DFT results

PBEsol run on chalcopyrite copper gallium ditelluride finished: electron effective mass m* = 0.04 m_0
HSE06 run on cubic titanium germanide TiGe (F-43m) finished: calculated minimum vertical band gap = 0.665 eV
PET-OMAD-S (machine-learned potential) run on tetragonal barium titanium oxide, (100)-plane biaxial strain: +2.4% finished: lowest q = 0 optical phonon frequency ν_opt (minus sign if imaginary) = -220.3 cm-1
GFN1-xTB (tight binding) run on hexagonal close-packed titanium, uniaxial [1-100] strain of +1.5%, laterally clamped finished: E_strain = 4.433 meV per atom, uniaxial stress σ (positive in tension) = 3.498 GPa
PBE run on Cu2FeSn (Amm2), at 2 GPa finished: longest Cu–neighbour distance in the first coordination sphere = 2.948 Å, relative volume change = -1.731 %
LDA run on rhombohedral ordered Si0.1Ge0.9 (R3m) (remark: doubtful: the gap is so narrow that the bands may be inverted) finished: hole effective mass (harmonic mean over directions) = 0.041 m_0
PBE run on LaOH (Fddd), at 12 GPa finished: a-axis lattice constant = 7.392 Å, unit cell dimension b = 8.987 Å, c-axis length = 11.29 Å, density = 5.525 g/cm^3, average distance from each atom to its closest neighbor = 2.294 Å, minimum first-shell distance around H = 2.277 Å
r2SCAN run on PtNiSi (F-43m), at 5 GPa finished: atomic volume = 14.0 Å3/atom